Calculated properties

With HSE06, we obtain for the Ca–Si complex (Ca_Al–Si_Al) in α-Al2O3 [R-3c, no. 167] (lowest-energy configuration for each charge state) (remark: the supercell may bias an open shell's anisotropy; not checked against measurements) a formation enthalpy change ΔHf of the defect (q = +1, EF = E_VBM) at -1.5% hydrostatic volumetric strain of 225 meV, a formation enthalpy change ΔHf of the defect (q = +1, EF = E_VBM) at +1.5% hydrostatic volumetric strain of -224 meV, a strain-induced shift in formation energy under -2% in-plane biaxial strain on (001), q = +1, EF = E_VBM of 570 meV, a strain-induced shift in formation energy under +2% in-plane biaxial strain on (001), q = +1, EF = E_VBM of -356 meV, a change in defect formation energy at -1% strain under uniaxial stress along [100] for charge state +1, most favorable orientation, Fermi level at the VBM of 77 meV and a change in defect formation energy at +1% strain under uniaxial stress along [100] for charge state +1, most favorable orientation, Fermi level at the VBM of -95 meV.
With DD-PBE0 on HSE06 geometries, we obtain for substitutional Mn on the Si site (Mn_Si) in 3C-SiC (3C polytype, charge -1, spin 2, about Cs symmetry, nucleus: C with 3 Si at 1.82 to 1.86 Å and 1 Mn at 2.01 Å, 2.01 Å from the atom with the most spin, mean of 2 alike) an isotropic ¹³C hyperfine coupling constant of -8.91 MHz, a ¹³C anisotropic hyperfine parameter b (A∥ = a + 2b) of -1.24 MHz and an atomic spin population (Voronoi partitioning) of -0.007 electrons.
With ωB97M-V//ωB97X-D3(BJ), we obtain for the gas-phase protolysis MoHCp(CO)3 + N2H4 → Mo(NH2NH)Cp(CO)3 + H2 (remark: this method missed its lab check on activation energies; part of the path wasn't followed, so the barrier may be higher) an activation enthalpy ΔH‡ at 298 K for the singlet pathway from isolated reactants of 244.2 kJ/mol.
With r2SCAN+rVV10, we obtain for an O atom (in C4H10AlO3; bonded to O and C; accepting an H bond from O) of the adsorbed product of the step O-AlEt2* + O3 → O-AlEt(CH2CH2-OOOH)* (earlier: AlEt3 monomer binds at O-H and loses Et as C2H6) on α-cristobalite SiO2(101) with 4.9 single silanols per nm² (coverage 0.61 per nm²) (remark: the product may have lower forms) an oxygen–oxygen bond length of 1.44 Å, a bonded O–C distance of 1.45 Å, a H···A distance as acceptor A in O–H···A of 1.93 Å and a height along the surface normal, measured from the adsorbate-free slab's topmost heavy atom of 2.0 Å.
With r2SCAN+rVV10, we obtain for layered hexagonal GaN co-doped with 12.5 cat% Sr and 12.5 cat% Ge, held flat (σ = 0, single SQS configuration, Ga36Sr6Ge6N48) an effective number of nearest neighbors of Ga of 3.6, a mean bond distance of Ga to its bonded neighbours of 1.958 Å, an effective number of nearest neighbors of Ge of 4.1, a mean bond distance of Ge to its bonded neighbours of 1.920 Å, an effective number of nearest neighbors of Sr of 4.6 and a mean bond distance of Sr to its bonded neighbours of 2.398 Å.
Calculations on a 3-atom Mn cluster on bare NiAl(110) (lowest form found, unreacted with the surface) with RPBE (remark: the same calculation in r2SCAN+rVV10 missed its lab check) yield a binding energy per atom relative to isolated adatoms (positive = bound) of 0.10 eV, an energy to remove one atom from the cluster as an isolated adatom of 0.27 eV and an Eb/n relative to isolated gas-phase atoms (positive = bound) of 2.42 eV.
With r2SCAN, we obtain for interstitial H in amorphous In2O3 (in cells of 150 atoms) (charge +1, as a hydroxyl whose O is bonded to In at 2.16 Å, In at 2.20 Å, In at 2.56 Å, with the next O 2.31 Å from H) (remark: a learned potential made the glass; this method's wavenumbers just missed their lab check) a harmonic O-H stretching frequency of 3680 cm^-1, an O–H bond length of 0.969 Å and a QB(H) of 0.56 e.
Calculations on gaseous Sn(NMe2)3 (name: tris(dimethylamido)tin) with G0W0@ωB97X-D3(BJ)//ωB97X-D3(BJ) (remark: not checked against measurements) yield an ionization energy of occupied level 7, counted from the highest, degenerate levels grouped of 12.8 eV, an ionization energy of occupied level 8, counted from the highest, degenerate levels grouped of 13.3 eV, an ionization energy of occupied level 9, counted from the highest, degenerate levels grouped of 13.6 eV, an ionization energy of occupied level 10, counted from the highest, degenerate levels grouped of 14.8 eV, an ionization energy of occupied level 11, counted from the highest, degenerate levels grouped of 15.1 eV and an ionization energy of occupied level 12, counted from the highest, degenerate levels grouped of 15.6 eV.